* bond cleavage in gaseous PHCl₂⁻ yielding PHCl⁻ and a neutral Cl atom: ωB97M-V//ωB97X-D3(BJ) (remark: not checked against measurements) dissociation energy at 0 K 3.17 eV